According to PBEsol ΔSCF on r2SCAN+rVV10 geometries, a C atom (bonded to H and 2 N, and to Ru of the surface) of intact adsorbed imidazole on bare Ru(0001) (coverage 0.99 per nm²) (remark: not checked against measurements) has a core-level C 1s binding-energy shift (relative to C bonded to H and 2 N in gaseous imidazole, after adding the adsorbate-free surface's work function) of -0.84 eV.

According to ωB97X-D3(BJ), gaseous CH2C(O)OH has a dipole moment of 1.79 D.

According to LAK on r2SCAN geometries, an In atom (neighbours O at 2.05, 2.09, 2.13, 2.18 and 2.39 Å; nearest metal Ga at 3.14 Å; 2.39 Å from the defect) at an O vacancy (charge +1; the missing O was bonded to 2 In, 1 Ga and 1 Zn; nearest metals In at 1.9 Å, Zn at 2.2 Å, In at 2.4 Å, Ga at 2.6 Å and Ga at 3.7 Å) in amorphous In-Ga-Zn-O (In:Ga:Zn = 2:3:1) (remark: a learned potential made the glass; it may ionize in a larger cell; this form is never the stable one in HSE06) has a N$_{s}$↑ − N$_{s}$↓ in the atom's PAW sphere of 0.002 electrons, a n$_{p}$↑ − n$_{p}$↓ within the atomic PAW sphere of -0.001 electrons and a d-projected spin population within the atomic PAW sphere of 0.000 electrons.

At the r2SCAN with HSE06 band edges level, a Re atom occupying a Zn lattice site in ZnO (at the chemical-potential limit giving the lowest formation energy, Δμ(Re) = 0 eV, Δμ(Zn) = -0.82 eV (elemental references)) (remark: the defect may not keep this charge in a larger cell; an unsure finite-size correction; not checked against measurements) shows a formation energy in the +5 charge state with the Fermi level at the valence band maximum of -2.68 eV.

At the rev-vdW-DF2 level, solid Sc(C8H17N2)3 (C8H17N2 has SMILES CC[N-]C(C)=NC(C)(C)C) (P21/c molecular solid, 4 f.u. in each primitive cell, hypothetical packing borrowed from the analogous gadolinium compound) (remark: this method missed its lab check on differences between like compounds; this functional's sublimation energies depend on the pseudopotentials) shows a sublimation energy at 0 K without ZPE of 140.2 kJ mol⁻¹, a heat of sublimation at 298 K (approximated as static energy − 2RT) of 135.3 kJ mol⁻¹, a ΔE (crystal → unrelaxed gas-phase molecules) of 157.3 kJ mol⁻¹ and a ΔE$_{relax}$ (isolated molecule, crystal geometry → optimized geometry) of -17.1 kJ mol⁻¹.

At the scalar-relativistic r2SCAN level, the Ba–Lu pair (neutral atoms, isolated) (different orbitals for different spins, lowest state found) shows an expectation value of S² at a separation of 1.5 Å of 8.76, an expectation value of S² at a separation of 1.6 Å of 3.77, an expectation value of S² at a separation of 1.8 Å of 3.77, an expectation value of S² at a separation of 2 Å of 3.77, an expectation value of S² at a separation of 2.2 Å of 3.78 and an expectation value of S² at a separation of 2.4 Å of 3.81.

According to B2GP-PLYP-D3(BJ)//ωB97X-D3(BJ), the gas-phase ion-pair formation e⁻ + TiCl2(NMe2)2 → TiCl(NMe2)2⁺ + Cl⁻ + e⁻ (remark: not checked against measurements) has a thermodynamic threshold (T = 0 K) of 7.46 eV.

At the ωB97M-V//ωB97X-D3(BJ) level, the formation of the SiH⁺/SiH$_{3}$O⁻ ion pair in electron collisions with free SiH(OSiH$_{3}$) molecules (remark: not checked against measurements) shows a thermodynamic threshold (T = 0 K) of 9.88 eV.

According to rev-vdW-DF2, SiF(ads) on CoSi$_{2}$(110), mixed Co–Si termination (supercell area of 1.21 nm²) (remark: not checked against measurements) has an adlayer formation energy per adsorbate at 0.8 nm⁻², from HF(g), SiH$_{4}$(g) and H$_{2}$(g) of -1.99 eV, an adlayer formation energy per adsorbate at 2.5 nm⁻², from HF(g), SiH$_{4}$(g) and H$_{2}$(g) of -1.90 eV, an adlayer formation energy per adsorbate at 4.9 nm⁻², from HF(g), SiH$_{4}$(g) and H$_{2}$(g) of -1.86 eV, an adlayer formation energy per adsorbate at 7.4 nm⁻², from HF(g), SiH$_{4}$(g) and H$_{2}$(g) of -1.86 eV, an adlayer formation energy per adsorbate at 9.9 nm⁻², from HF(g), SiH$_{4}$(g) and H$_{2}$(g) of -1.81 eV and an adlayer formation energy per adsorbate at 10.7 nm⁻², from HF(g), SiH$_{4}$(g) and H$_{2}$(g) of -1.70 eV.

According to HSE06 on r2SCAN geometries, a Zn atom (bonded to 4 O at 1.91 to 2.19 Å) in amorphous In-Ga-Zn-O (In:Ga:Zn = 2:1:2) (undefected host, quenched structure no. 3) (remark: such values missed their lab check; a learned potential made the glass) has a ⁶⁷Zn NQCC (C_Q) of 34.2 MHz.

According to r2SCAN+rVV10//rev-vdW-DF2, the reaction Ta(N(CH3)2)(NH3)* → Ta(N(CH3)2)* + NH3* on N-terminated ε-TaN(10-11) (remark: this method puts whole depositions too far uphill) has an energy change of the surface reaction, each species adsorbed on its own of -0.32 eV.

At the r2SCAN+rVV10 level, HF on unpassivated Si(111) (2×2) with adatoms and rest atoms (adsorbed as the whole molecule, 0.65 per square nanometre) (remark: at best metastable, as a reacted form is lower in r2SCAN+rVV10) shows a q$_{ads}$ (Bader, net) of -0.11 e and an E$_{vac}$(after adsorption) − E$_{vac}$(before adsorption) of 0.29 eV.

According to RPBE//r2SCAN+rVV10, the reaction O-TaCl4* + AlMe3 → O-TaMeCl3* + AlMe2Cl (ligand swap with a co-reactant; following O-H* + TaCl5 → O-TaCl4* + HCl; the grafted Ta is bonded to one O and one OH of the surface) on α-cristobalite SiO$_{2}$(101) with single silanols (one OH per surface Si) at 4.9 per nm² (1.63 nm² supercell) (remark: not checked against measurements) has an energy barrier measured from the adsorbed state of 0.26 eV, a transition-state energy relative to the separated reactants of 0.05 eV, a barrier for the back reaction of the adsorbed products of 0.65 eV and an effective energy barrier including the desorption step (largest climb from any state to any later state) of 0.26 eV.

At the PBEsol on rescaled r2SCAN geometries level, TaAs in I41md (remark: not checked against measurements) shows a bulk ballistic G/A along [100] (T = 300 K) of 0.0405 ×10¹⁵ S/m².

According to HSE06 on r2SCAN+rVV10 geometries, a free-standing (010) film of 6 cation layers cut from monoclinic (P21/c) Hf0.5Zr0.5O2 (Hf and Zr in alternate planes, at +1.5% biaxial strain, bare) (remark: this method missed its lab check; the k-mesh can miss a band edge) has a depth of the bulk valence band maximum below the average of the two surface vacuum levels of 8.84 eV.

According to PBEsol on HSE06 geometries, a regular Si-Si bond with added H (charge +1; 1.1 Å into the Si from the interface; nearest its centre are Si at 0.8 Å, H at 1.4 Å and Si at 1.8 Å) in a stack of SiO$_{2}$/Si(001) (model 3) (remark: atoms' shifts narrowly missed their lab check; one small model of the interface; the named bond stays whole, and another breaks) has an initial-state Si 2p core-electron binding energy shift (ΔCEBE) induced by the defect on one atom lying 3.6 Å from its centre, the 2nd of 3 classes at that radius from highest to lowest value of 0.36 eV, an initial-state Si 2p core-level shift (CLS) in binding energy due to the defect for a single atom at 3.6 Å from its centre (highest in value of 3 inequivalent sites there) of 1.58 eV, an initial-state O 1s binding energy shift due to the defect, for a single atom 4.0 Å from the defect centre of 0.38 eV, an initial-state Si 2p binding energy shift due to the defect, for a single atom 4.1 Å from the defect centre of 0.23 eV, an initial-state Si 2p binding energy shift due to the defect, for a single atom 4.2 Å from the defect centre of 0.38 eV and an initial-state Si 2p binding energy shift due to the defect, for a single atom 4.7 Å from the defect centre of 0.27 eV.

According to r²SCAN, the Σ9 (114)[1-10] symmetric tilt grain boundary in bcc Mo (0 K tensile test along the boundary normal without Poisson contraction, 36-site bicrystal, smallest width 4.5 Å, boundary separation 14 Å, cutoff energy 520 eV, strain referenced to the pristine bicrystal length, tensile positive) has a stress along the loading direction at 0% strain of 0.1 GPa, a stress along the loading direction at 3% strain of 9.8 GPa, a stress along the loading direction at 6% strain of 17.8 GPa, a stress along the loading direction at 9% strain of 23.8 GPa and a stress along the loading direction at 12% strain of 27.3 GPa.

At the GGA-PBEsol level, an SnS-type monolayer of SnS (at -2% strain along the zigzag axis with the other axis held, relaxed from a polar start) (remark: not checked against measurements) shows a computed energy band gap of 1.2 eV.

According to harmonic transition-state theory on rev-vdW-DF2, SiH$_{3}$SiH* → SiH$_{3}$* + SiH* on Si-terminated PtSi(011) (lattice parameters b < a < c) (remark: this method missed its lab check on barriers) has a log10 of the forward rate constant in s⁻¹ at 200 °C of 8.1, a log10 of the forward rate constant in s⁻¹ at 300 °C of 8.9, a log10 of the forward rate constant in s⁻¹ at 400 °C of 9.5 and a log₁₀(k_−1/s⁻¹), reverse step, per site with θ = 1 for each reacting adsorbate, T = 300 °C of 4.9.

According to r2SCAN+rVV10, MeOH adsorbed on bare Si0.5Ge0.5(100), with buckled dimers (p(2×2)) (adsorbed as the whole molecule, 0.82 per square nanometre) (remark: one random arrangement of the alloy) has a q$_{ads}$ (Bader, net) of -0.06 e and an E$_{vac}$(after adsorption) − E$_{vac}$(before adsorption) of -0.60 eV.

According to r²SCAN, a vacant In site in CuAu-type InGaAs$_{2}$ (net spin moment: 2 μB for charge -1, 1 μB for charge -2) (remark: one charge would lose its carrier to a band) has a total mass-weighted distortion ΔQ (-1/-2) of 2.82 amu^½ Å and a max. atomic displacement, -1/-2 of 0.09 angstrom.

According to HSE, Hf replacing Zn, plus added H, near the interface of an amorphous Al$_{2}$O$_{3}$ layer on amorphous InGaZn$_{4}$O$_{7}$ (z = 2.3 Å into amorphous InGaZn$_{4}$O$_{7}$, with z = 0 at interface 1) (remark: one site in one model; the glass itself may hold the carrier; this method missed its lab check) has an ε(+3/+1) − E$_{VBM}$, a-InGaZn$_{4}$O$_{7}$ of 2.26 eV.

According to GGA-PBEsol, HfO$_{2}$:(Gd,F) in the polar Pca2₁ phase, 3.12% cation-site Gd and 1.56% anion-site F (0 GPa, one Hf$_{31}$GdO$_{63}$F quasirandom supercell, spatially uniform +P to −P switching, cross-plane oxygen motion through Pbcm) (remark: not checked against measurements) has a polarization switching barrier of 166.2 meV per formula unit, a ΔE between final and initial polarization states, E$_{final}$ − E$_{initial}$, with dopants kept on their original sites of -0.1 meV per formula unit and a P$_{s}$ along c (ΔP/2) of 66.8 μC cm⁻².

At the r²SCAN level, an In atom (bonded to 5 O; 3.28 Å from the defect) at an O vacancy holding two H (charge 0; as two H on metals; the missing O was bonded to 3 In and 1 Ga; nearest metals Ga at 1.9 Å, In at 2.3 Å, In at 2.4 Å, In at 2.8 Å and In at 3.6 Å) in amorphous InGaZnO4 of low density (5.53 g/cm³) (remark: such values missed their lab check, which had only other elements; a learned potential made the glass; includes a lasting rearrangement of the glass) shows a ¹¹⁵In quadrupolar coupling constant C_Q of 171 MHz and a quadrupolar asymmetry parameter η$_{Q}$ of 0.40.

According to DFT-LDA, wurtzite AlN with Be on 4.17% of the cation sites and Si on 4.17% of the cation sites (stress-free, one quasi-random Al44Be2Si2N48 cell, single domain) (remark: the same calculation in r2SCAN+rVV10 missed its lab check) has a d$_{33}$ of 5.7 pm/V, a d$_{31}$ of -2.4 pm/V, a d$_{15}$ of -2.9 pm/V and an effective thin-film piezoelectric constant d33,f, clamped in plane, along c of 4.32 pm/V.

At the HSE06 on r2SCAN+rVV10 geometries level, zinc blende AlN with Mg on 8.33% of the cation sites and Si on 8.33% of the cation sites (stress-free, one quasi-random Al40Mg4Si4N48 cell) (remark: not checked against measurements) shows a VBM relative to wurtzite, aligned at the anions of 0.30 eV and a CBM relative to wurtzite CBM (aligned at the anions) of -1.02 eV.

According to r²SCAN, N at the coincidence interface of Ru(0001) with N-terminated wurtzite AlN(000-1) (on the most open Ru position, 1 solute per 0.76 nm², 4:3 surface-cell ratio, 30° in-plane rotation, AlN under 0.5% and 0.5% strain) (remark: not checked against measurements; an idealized interface, with no sites tried inside the AlN; the solute relaxes over 1 Å off that site) has an energy of the segregated solute minus that of the solute on an interstitial site in bulk Ru of -0.63 eV.

According to r²SCAN, an O atom (bonded to 4 In; 3.12 Å from the defect) at an O vacancy holding two H (charge +2; as one H on metal and a hydroxyl; the missing O was bonded to 1 In and 3 Zn; nearest metals In at 2.0 Å, Zn at 2.1 Å, Zn at 2.3 Å, Zn at 2.8 Å and Zn at 3.1 Å) in amorphous In-Ga-Zn oxide (In:Ga:Zn = 3:1:1) (remark: not checked against measurements; a learned potential made the glass; without the cell's charged background, about 0.2 eV higher per unit of positive charge; with the core hole its sign may differ) has an O 1s binding energy shift in the initial-state approximation, relative to the O mean in the pristine film of 0.20 eV and an initial-state ΔBE(O 1s) vs. the same atom without the defect of 0.03 eV.

According to rev-vdW-DF2//r2SCAN+rVV10, the reaction MoCl5 → MoCl4* + Cl* at a full inhibitor layer of butanal (bound by butanal → C4H7O* + ½ H2; 5.6 per nm²) on pristine TiN(100) (surface cell area 1.78 nm²) (remark: not checked against measurements; from a constrained structure, not a true saddle; the adsorbed precursor is ionized, so this holds only at about one per cell; the inhibitors move aside, over an unknown barrier; the top may be a constrained point on the way into the layer) has a reaction barrier from the adsorbed state of 0.67 eV.

According to B2GP-PLYP-D3(BJ)//ωB97X-D3(BJ), gaseous WCpH2⁺ (triplet, cation of: (cyclopentadienyl)dihydridotungsten) (remark: the singlet is spin-contaminated, so the true gap is probably about twice this) has an E$_{el}$(S = 0) − E$_{el}$(S = 1) of 0.28 eV.

According to scalar-relativistic Hartree-Fock, an isolated pair of neutral O and Nb atoms (lowest electronic state found, head-on collision, by centre-of-mass energy) (remark: not checked against measurements) has a distance of closest approach r$_{0}$ at E = 1 eV of 1.341 angstrom, a distance of closest approach r$_{0}$ at E = 3 eV of 1.301 angstrom, a distance of closest approach r$_{0}$ at E = 10 eV of 1.191 angstrom, a distance of closest approach r$_{0}$ at E = 30 eV of 1.035 angstrom, a distance of closest approach r$_{0}$ at E = 100 eV of 0.834 angstrom and a distance of closest approach r$_{0}$ at E = 300 eV of 0.646 angstrom.

At the HSE06-D3(BJ)//r2SCAN+rVV10 level, the reaction La* + 3 F* + H2O(g) → La vacancy + LaF2(OH)(g) + HF(g) at a top La atom (originally bonded to 9 F) on LaF$_{3}$(0001) (1.33 nm² supercell) (remark: r2SCAN+rVV10 missed its lab check on which materials etch) shows an overall ΔE per removed atom of 6.55 eV.